Calculated properties

formula; symmetry; case; theory; remark; result; lab value
lanthanum pentaphosphide (LaP₅); P2₁/m; +1.5% biaxial strain in the (001) plane; GGA-PBEsol; doubtful: this method may have relaxed the cell to another structure than the given one; "E_strain 3.805 meV/atom; mean in-plane stress σ∥ (positive = tensile) 2.021 GPa"; -
Sb2Se2Te; -; sheet, +0.8% biaxial strain in its plane; GLLB-SC; -; electron effective mass 0.14 mₑ; -
ZrHfN2; P4/mmm; -; GGA-PBEsol; -; "density of states N(E) averaged over approximately EF ± 0.2 eV 0.299 states/eV per atom; mean carrier speed at the Fermi energy 10.45 10⁵ m/s; G_Hill 167.3 GPa; E_Hill 418.5 GPa; second-order elastic constant C11 495.8 GPa; second-order elastic constant C12 236.7 GPa"; -
TiNb2MoN4; P3m1; +1% biaxial strain in the (11-20) plane; GGA-PBE; -; "density of states N(E) averaged over approximately EF ± 0.2 eV 0.387 states/eV per atom; E_strain 4.023 meV/atom; mean in-plane stress σ∥ (positive = tensile) 6.328 GPa"; -
Zn2Mn3SbO8; P63mc; -; PBE+U; -; formation energy from the elements -1.93 eV/atom; -
MnOsPtGa; F4̄3m; -; GGA-PBEsol; not the ground state; "density of states N(E) averaged over approximately EF ± 0.2 eV 0.658 states/eV per atom; mean carrier speed at the Fermi energy 2.382 10⁵ m/s; spin polarization near EF 79.49 %; largest single-site spin moment (m_max) 3.282 μB"; -
α-magnesium chloride; -; +2.4% biaxial strain in the (0001) plane; GW (G0W0@PBE); -; calculated direct band gap 7.789 eV; unstrained MgCl2 (R-3m): band gap = 9.2 eV
ordered Ge₀.₆₂₅Si₀.₃₇₅; P3m1; -1% uniaxial strain along [11-20]; HSE; doubtful: the step to a band edge, which was taken from another method's bands, may not hold here; calculated direct band gap 0.892 eV; -
ordered Hf₀.₅Zr₀.₅SiO₄; I4̄m2; +1.2% uniaxial strain along [100]; GGA-PBE; -; V/N 11.2 Å3/atom; -
CaCdAsI; Pmm2; at 1 GPa; AM05; -; electron effective mass 0.22 mₑ; -
In₂Ga₂Bi₃F₃; R3; -; HSE; -; calculated energy gap 0.00 eV; -
ordered Cu₃Ta₀.₅Nb₀.₅S₄; P4̄2m; -; PET-OMAD-S (machine-learned potential); -; V/N 20.0 Å3/atom; -
Sr2AlTaO6; R-3; -; AM05; doubtful: it includes the strain energy of another functional's geometry; formation energy from the elements -3.06 eV/atom; -
Sn₃PtS₈; R3̄m; -0.8% biaxial strain in the (0001) plane; PET-OMAD-S (machine-learned potential); -; "E_strain 0.764 meV/atom; mean in-plane stress σ∥ (positive = tensile) -0.674 GPa"; -
TiHf₂Si₆; C222; -; GGA-PBEsol; -; V/N 15.2 Å3/atom; -
As2PI; R-3m; at 4.5 GPa; revPBE+D3(BJ); -; "density of states N(E) averaged over approximately EF ± 0.2 eV 0.493 states/eV per atom; mean carrier speed at the Fermi energy 8.535 10⁵ m/s"; -